First-principles data

ZnGaAl14 [Amm2, #38] was studied in DFT-r2SCAN, where its shear modulus equals 35.2 GPa, its elastic modulus equals 93.3 GPa, its Poisson coefficient equals 0.33, its density equals 3.34 g/cm3, its hydrostatic bulk modulus equals 88.8 GPa and its elastic anisotropy (universal index) equals 0.07.
Mg2FeV3O11 [P-1] was studied in r²SCAN+U, where its shear modulus equals 45.3 GPa, its elastic modulus equals 121 GPa, its Poisson coefficient equals 0.34, its density equals 3.49 g/cm3, its hydrostatic bulk modulus equals 124 GPa and its elastic anisotropy (universal index) equals 0.53.
Within DFT-r2SCAN, potassium tetraperoxoniobate [I-42m, #121] is found to have a shear modulus of 18.5 GPa, an elastic modulus of 47.8 GPa, a Poisson coefficient of 0.29, a density of 3.12 g/cm3, a hydrostatic bulk modulus of 36.7 GPa and an elastic anisotropy (universal index) of 0.83.
Y5Ge2Bi [I4/mcm, #140] was studied in DFT-r2SCAN, where its shear modulus equals 37.8 GPa, its elastic modulus equals 94.6 GPa, its Poisson coefficient equals 0.25, its density equals 6.20 g/cm3, its hydrostatic bulk modulus equals 63.6 GPa and its elastic anisotropy (universal index) equals 0.15.
ZnScGaO4 [R3m] was studied in DFT-r2SCAN, where its shear modulus equals 69.0 GPa, its elastic modulus equals 184 GPa, its Poisson coefficient equals 0.33, its density equals 5.14 g/cm3, its hydrostatic bulk modulus equals 185 GPa and its elastic anisotropy (universal index) equals 0.09.
Within DFT-r2SCAN, Zr5In3S [P63/mcm, #193] is found to have a shear modulus of 70.2 GPa, an elastic modulus of 174 GPa, a Poisson coefficient of 0.24, a density of 7.17 g/cm3, a hydrostatic bulk modulus of 111 GPa and an elastic anisotropy (universal index) of 0.02.
Within DFT-r2SCAN, LaCu2AlGe [P4/nmm, #129] is found to have a shear modulus of 58.0 GPa, an elastic modulus of 146 GPa, a Poisson coefficient of 0.25, a density of 6.65 g/cm3, a hydrostatic bulk modulus of 98.6 GPa and an elastic anisotropy (universal index) of 0.43.
SnVSe2 [P-6m2, #187] was studied in DFT-r2SCAN, where its shear modulus equals 24.3 GPa, its elastic modulus equals 63.1 GPa, its Poisson coefficient equals 0.30, its density equals 6.03 g/cm3, its hydrostatic bulk modulus equals 52.3 GPa and its elastic anisotropy (universal index) equals 4.1.